First-principles data

tetragonal N₃Nb₄ [I4/mmm, tetragonal], diffusion of interstitial tantalum by optB86b-vdW on r²SCAN geometries (remark: not checked against measurements) => in-plane migration barrier, (001) plane 1.04 eV, upper bound on the 3D migration barrier 3.04 eV, solution energy at the highest saddle point, relative to bulk Ta 8.51 eV, true interstitial energy above the ground-state configuration on a host lattice site 0.26 eV, interstitial migration energy Em along a path that never takes a substitutional site 2.77 eV
ScAl [Pm-3m], Ni migration by the vacancy mechanism, on Sc's site, paired with a vacancy of Sc by optB86b-vdW on r²SCAN geometries (remark: not checked against measurements; the whole cell distorts, so it may depend on the cell's size; an upper bound; activation energies built on it missed their lab check) => barrier to long-range 3D migration 1.71 eV, highest saddle-point energy for solute jumps, relative to the most stable solute–vacancy pair 1.36 eV
cubic RuTi [Pm3̄m, cubic], tin diffusion by exchange with a vacancy, replacing ruthenium, with a ruthenium-site vacancy as its partner by optB86b-vdW on r²SCAN geometries (remark: not checked against measurements; a structure wasn't relaxed in its final electronic state; an upper bound; activation energies built on it missed their lab check) => barrier to long-range 3D migration 3.96 eV, highest saddle-point energy for solute jumps, relative to the most stable solute–vacancy pair 1.29 eV
hexagonal niobium diboride [P6/mmm, hexagonal], diffusion of interstitial molybdenum by PBEsol on r²SCAN geometries (remark: not checked against measurements) => in-plane migration barrier, (001) plane 2.10 eV, barrier to long-range 3D migration 2.37 eV, solution energy at the highest saddle point, relative to bulk Mo 11.97 eV, true interstitial energy above the ground-state configuration on a host lattice site 1.69 eV, interstitial migration energy Em along a path that never takes a substitutional site 0.41 eV
diffusion of the pair of substitutional O and a vacancy on N sites along the (10-12) twin boundary in WC-type TaN by RPBE (remark: not checked against measurements) => migration barrier along [101̄1̄] 4.47 eV
orthorhombic rhodium silicide [Pnma, orthorhombic], osmium diffusion by exchange with a vacancy, substitutional on the Rh site, paired with a Rh vacancy, b < a < c setting by optB86b-vdW on r²SCAN geometries (remark: not checked against measurements; activation energies built on it missed their lab check) => migration energy along [010] 3.13 eV, upper bound on the migration barrier within the (001) plane 3.14 eV, upper bound on the 3D migration barrier 3.90 eV, highest saddle-point energy for solute jumps, relative to the most stable solute–vacancy pair 3.13 eV
diffusion of the pair of substitutional O and a vacancy on N sites along the Σ17 (410)[001] symmetric tilt grain boundary in rock-salt TiN by GGA-PBEsol (remark: not checked against measurements) => migration barrier along [001] 2.66 eV, migration barrier along [14̄0] 3.12 eV, excess migration barrier over bulk for the easiest direction -0.70 eV, migration barrier in the easiest direction minus the bulk's, plus the segregation energy -1.03 eV
hexagonal tantalum diboride [P6/mmm, hexagonal], palladium diffusion by exchange with a vacancy, replacing tantalum, with a tantalum-site vacancy as its partner by PBEsol on r²SCAN geometries (remark: not checked against measurements; activation energies built on it missed their lab check) => in-plane migration barrier, (001) plane 5.29 eV, upper bound on the 3D migration barrier 8.09 eV, highest saddle-point energy for solute jumps, relative to the most stable solute–vacancy pair 0.60 eV
diffusion of the pair of substitutional Cl and a vacancy on Al sites along the Σ5 (210)[001] symmetric tilt grain boundary in L12 Al3Sc by RPBE (remark: not checked against measurements) => migration barrier along [001] 1.47 eV, migration barrier along [12̄0] 1.71 eV, excess migration barrier over bulk for the easiest direction 0.05 eV, migration barrier in the easiest direction minus the bulk's, plus the segregation energy -2.02 eV
cubic AlIr [Pm3̄m, cubic], tungsten diffusion by exchange with a vacancy, replacing aluminum, with an aluminum-site vacancy as its partner by RPBE on r²SCAN geometries (remark: not checked against measurements; activation energies built on it missed their lab check) => barrier to long-range 3D migration 3.36 eV, highest saddle-point energy for solute jumps, relative to the most stable solute–vacancy pair 3.36 eV
silver, diffusion of the Ga_Ag-V_Ag complex, path: the lowest for long-range travel by GGA-PBEsol => migration barrier Em 0.60 eV
diffusion of the pair of substitutional Mn and a vacancy on Si sites in bulk C11b MoSi2 by r²SCAN (remark: not checked against measurements) => migration activation energy 0.77 eV
hexagonal tantalum disilicide [P6₂22, hexagonal], diffusion of interstitial palladium by r²SCAN (remark: not checked against measurements) => migration energy along [100] 1.48 eV, barrier to long-range 3D migration 1.74 eV, solution energy at the highest saddle point, relative to bulk Pd 4.57 eV
diffusion of the interstitial B along the Σ11 (113)[1-10] symmetric tilt grain boundary in fluorite CoSi2 by r²SCAN (remark: not checked against measurements) => migration barrier along [11̄0] 1.48 eV
MoP [P-6m2], Ca migration by the vacancy mechanism, on Mo's site, paired with a vacancy of Mo by optB86b-vdW on r²SCAN geometries (remark: not checked against measurements; a structure wasn't relaxed in its final electronic state; activation energies built on it missed their lab check) => in-plane migration barrier, (001) plane 3.94 eV, upper bound on the 3D migration barrier 5.46 eV, highest saddle-point energy for solute jumps, relative to the most stable solute–vacancy pair 1.37 eV
rhombohedral lanthanum aluminate [R3̄c, rhombohedral], diffusion of interstitial sulfur, path: the lowest for long-range travel along one line, charge +2 by GGA-PBEsol (remark: an unconfirmed saddle; not checked against measurements) => migration barrier Em 1.83 eV
diffusion of the Al self-interstitial along the coincidence interface of Al3Sc(111) with Ru(0001), surface cell ratio 3:13, misorientation 16.1°, Ru strain ε1 = 2.7%, ε2 = 2.7% by GGA-PBEsol (remark: the same calculation in r2SCAN missed its lab check; an idealized interface; may depend on the cell's width; metastable, as the host can rebuild around the defect) => migration barrier along [101̄] 1.07 eV, migration barrier along [1̄21̄] 1.07 eV, excess migration barrier over bulk for the easiest direction 1.04 eV, migration barrier in the easiest direction minus the bulk's, plus the segregation energy -0.61 eV
diffusion of the pair of substitutional Cl and a vacancy on Al sites along the Σ5 (310)[001] symmetric tilt grain boundary in CsCl-type NiAl by RPBE (remark: not checked against measurements; a lower path may exist) => migration barrier along [001] 1.18 eV
Nb2N [P-31m], Zr migration by the vacancy mechanism, on Nb's site, paired with a vacancy of Nb by RPBE on r²SCAN geometries (remark: not checked against measurements; activation energies built on it missed their lab check) => in-plane migration barrier, (001) plane 2.99 eV, upper bound on the 3D migration barrier 3.56 eV, highest saddle-point energy for solute jumps, relative to the most stable solute–vacancy pair 2.65 eV
orthorhombic titanium monosilicide [Pnma, orthorhombic], diffusion of interstitial nickel, a > c > b by optB86b-vdW on r²SCAN geometries (remark: not checked against measurements) => migration energy along [010] 1.95 eV, barrier to long-range 3D migration 2.17 eV, solution energy at the highest saddle point, relative to bulk Ni 3.31 eV
hexagonal niobium nitride [P6̄m2, hexagonal], diffusion of interstitial cadmium by optB86b-vdW on r²SCAN geometries (remark: not checked against measurements; a lower, disordered structure isn't counted) => in-plane migration barrier, (001) plane 1.93 eV, barrier to long-range 3D migration 2.58 eV, solution energy at the highest saddle point, relative to bulk Cd 15.67 eV, true interstitial energy above the ground-state configuration on a host lattice site 0.98 eV, interstitial migration energy Em along a path that never takes a substitutional site 1.60 eV
cubic zirconium carbide [Fm3̄m, cubic], diffusion of interstitial silver by optB86b-vdW on r²SCAN geometries (remark: not checked against measurements) => barrier to long-range 3D migration 2.66 eV, solution energy at the highest saddle point, relative to bulk Ag 9.79 eV, true interstitial energy above the ground-state configuration on a host lattice site 1.80 eV, interstitial migration energy Em along a path that never takes a substitutional site 0.86 eV
diffusion of the pair of substitutional Ge and a vacancy on Ru sites along the Σ3 (112)[11̄0] symmetric tilt grain boundary in CsCl-type RuAl by r²SCAN (remark: not checked against measurements; the defect's lowest form includes an antisite, and might come apart; a path might leave an antisite behind) => migration barrier along [11̄0] 2.16 eV, migration barrier along [111̄] 2.90 eV, excess migration barrier over bulk for the easiest direction -0.31 eV, migration barrier in the easiest direction minus the bulk's, plus the segregation energy -1.33 eV
Ni2Al3 [P-3m1], Ir migration by the vacancy mechanism, on Al's site, paired with a vacancy of Al by RPBE on r²SCAN geometries (remark: not checked against measurements; activation energies built on it missed their lab check) => in-plane migration barrier, (001) plane 1.40 eV, upper bound on the 3D migration barrier 1.64 eV, highest saddle-point energy for solute jumps, relative to the most stable solute–vacancy pair 1.40 eV